With revPBE+D3, we obtain for RbKBrI (space group P4/mmm) (ε$_{biax}$ = +1.2% in the (001) plane) an average electron effective mass of 0.40 mₑ. With MACE-MPA-0 (machine-learned potential), we obtain for Fe3P2O10 (space group C2/m) (+2% uniaxial strain along [100], other dimensions held) an elastic strain energy of 2.020 meV/atom and a uniaxial stress (tension positive) of 2.633 GPa. With DFT (PBEsol), we obtain for Ga2Al2GeO8 (space group C2/m) (at 6 GPa) an average electron effective mass of 0.35 mₑ. Calculations on GeC$_2$O$_6$ (space group C2) with DFT (r2SCAN) yield a reciprocal of the direction-averaged inverse hole effective mass of 2.012 mₑ.